First-principles data

crystal & space group & method & remark & result & experimental value \\
\hline
hcp elemental magnesium & - & PBEsol & doubtful & density of states within about 0.4 eV of the Fermi level 0.372 states/eV per atom & - \\
NbTiC$_{2}$ & P4/mmm & r2SCAN & - & density of states within about 0.4 eV of the Fermi level 0.293 states/eV per atom & - \\
NaCl-type hafnium(IV) carbide & - & PBEsol+SOC & - & density of states within about 0.4 eV of the Fermi level 0.143 states/eV per atom & - \\
hexagonal close-packed elemental sodium & - & r2SCAN & - & density of states within about 0.4 eV of the Fermi level 0.453 states/eV per atom & - \\
YTl & R-3m & optB88-vdW & - & density of states within about 0.4 eV of the Fermi level 0.715 states/eV per atom & - \\
diamond cubic elemental tin & - & PBEsol & - & density of states within about 0.4 eV of the Fermi level 0.089 states/eV per atom; shear modulus (Hill average) 21.54 GPa; Young's modulus (Hill average) 55.12 GPa; elastic constant C11 62.01 GPa; elastic constant C12 31.37 GPa; elastic constant C44 27.07 GPa & C11 = 69.1 GPa (α (diamond cubic)), C12 = 29.3 GPa (gray tin), C44 = 36.2 GPa (gray tin); Sn (I41/amd): shear modulus = 20 GPa; Sn (β (tetragonal), I41/amd): Young's modulus = 44 GPa \\
rock salt zirconium(IV) carbide & Fm$\bar{3}$m & MS2 & - & density of states within about 0.4 eV of the Fermi level 0.144 states/eV per atom & - \\
ordered Al$_{0.5}$In$_{0.5}$ & P4/mmm & PBE & - & density of states within about 0.4 eV of the Fermi level 0.439 states/eV per atom & - \\
BeHf$_{3}$ & P6$_{3}$/mmc & PBE & - & density of states within about 0.4 eV of the Fermi level 0.878 states/eV per atom & - \\
alpha-wolfram & - & LDA & - & density of states within about 0.4 eV of the Fermi level 0.506 states/eV per atom & - \\
rock-salt NbC & Fm-3m & r2SCAN & - & density of states within about 0.4 eV of the Fermi level 0.353 states/eV per atom; Drude plasma energy (mean over directions) 7.662 eV; resistivity times mean free path, ρλ (mean over directions) 7.162 10⁻¹⁶ Ω m² & - \\
ordered Ta$_{0.5}$Nb$_{0.5}$ & Pm$\bar{3}$m & PBE & - & density of states within about 0.4 eV of the Fermi level 1.378 states/eV per atom; energy of mixing from Nb and Ta in the Im-3m structure -1.699 meV/atom & - \\
In$_{2}$SbN & P$\bar{4}$m2 & PBEsol & - & density of states within about 0.4 eV of the Fermi level 0.445 states/eV per atom; highest zone-centre vibration of the computed cell 439.7 cm⁻¹ & - \\
C14 SrMg2 & P63/mmc & LDA & - & density of states within about 0.4 eV of the Fermi level 0.736 states/eV per atom & - \\
LuLa$_{3}$S$_{4}$ & Pm$\bar{3}$m & r2SCAN+rVV10 & - & density of states within about 0.4 eV of the Fermi level 0.503 states/eV per atom & - \\
Hg$_{2}$CdCa$_{3}$ & P$\bar{3}$m1 & LDA & - & density of states within about 0.4 eV of the Fermi level 0.595 states/eV per atom; highest zone-centre vibration of the computed cell 181.1 cm⁻¹; energy of mixing from CaHg and CaCd in the Pm-3m structure -1.396 meV/atom & - \\
TaNbC2 & P4/mmm & PBE & doubtful & density of states within about 0.4 eV of the Fermi level 0.339 states/eV per atom & - \\
ordered Hf$_{0.5}$Ti$_{0.5}$C & P4/mmm & r2SCAN & - & density of states within about 0.4 eV of the Fermi level 0.137 states/eV per atom & - \\
LaCa & P4/mmm & PBEsol & - & density of states within about 0.4 eV of the Fermi level 1.695 states/eV per atom; shear modulus (Hill average) 11.92 GPa; Young's modulus (Hill average) 30.71 GPa; highest zone-centre vibration of the computed cell 178.9 cm⁻¹; Poisson's ratio (Hill average) 0.288; longitudinal speed of sound in a polycrystal 3.160 km/s & - \\
L12 Cu$_{3}$Au & Pm$\bar{3}$m & LDA & - & density of states within about 0.4 eV of the Fermi level 0.257 states/eV per atom & - \\
L12 Pt3Sn & Pm-3m & revTPSS & - & density of states within about 0.4 eV of the Fermi level 0.334 states/eV per atom & - \\
Zr3TiN4 & Pm-3m & PBE & - & density of states within about 0.4 eV of the Fermi level 0.397 states/eV per atom; energy of mixing from TiN and ZrN in the Fm-3m structure 42.41 meV/atom & - \\
ScHf$_{3}$N$_{4}$ & Pm$\bar{3}$m & PBEsol & doubtful & density of states within about 0.4 eV of the Fermi level 0.255 states/eV per atom & - \\
AuMo & Pm$\bar{3}$m & r2SCAN & - & density of states within about 0.4 eV of the Fermi level 1.301 states/eV per atom; energy of mixing from Mo and Au in the Im-3m structure 636.4 meV/atom & - \\